Calculated properties

r²SCAN+D3(BJ) gives β-V2O5 (+2% [010] uniaxial strain) a harmonic mean of the directional hole effective masses of 2.298 m_0, an elastic strain energy of 3.303 meV per atom and a σ (uniaxial, tension positive) of 4.816 GPa.
r²SCAN predicts that ordered MgMnS1.5Te0.5 in R3m, no. 160 has a harmonic mean of the directional hole effective masses of 0.467 m_0 and a largest local spin magnetic moment μ_spin of 4.470 Bohr magnetons.
PBEsol predicts that ordered Sc0.25In0.25Al0.5N in C2/m, no. 12 (remark: doubtful: two programs disagree under PBEsol) has a harmonic mean of the directional hole effective masses of 0.527 m_0.
GAM predicts that MgPbP2 in I-42d, no. 122 (+0.8% [001] uniaxial strain) has a harmonic mean of the directional hole effective masses of 0.216 m_0, a median photon energy hν for optical transitions of 2.835 eV, an elastic strain energy of 0.237 meV per atom and a σ (uniaxial, tension positive) of 0.378 GPa.
r²SCAN predicts that Ba2GeF8 in C2/m (remark: doubtful) has a harmonic mean of the directional hole effective masses of 2.846 m_0.
OFR2 gives BaPb2P2O8 in R3m, no. 160 a harmonic mean of the directional hole effective masses of 2.239 m_0.
HSE06 gives SrPbF6 in R-3, no. 148 (remark: doubtful) a harmonic mean of the directional hole effective masses of 2.661 m_0.
r²SCAN predicts that GeO2 in I4/m, no. 87 (remark: doubtful) has a harmonic mean of the directional hole effective masses of 7.049 m_0.
PBEsol predicts that Rb2Ag2SnSe4 in C222 has a harmonic mean of the directional hole effective masses of 0.287 m_0 and a median photon energy hν for optical transitions of 4.435 eV.
BLYP gives Na3Ba3Sb2Bi in P-62m, no. 189 a harmonic mean of the directional hole effective masses of 0.248 m_0.
PBEsol gives PbZrO3 in Amm2, no. 38 (-1.5% [001] uniaxial strain) a harmonic mean of the directional hole effective masses of 0.567 m_0, an elastic strain energy of 1.422 meV per atom and a σ (uniaxial, tension positive) of -2.114 GPa.
r²SCAN+D3(BJ) gives C12H4Cl4S4 in P21/c, no. 14 (P = 4 GPa) (remark: doubtful) a harmonic mean of the directional hole effective masses of 4.454 m_0.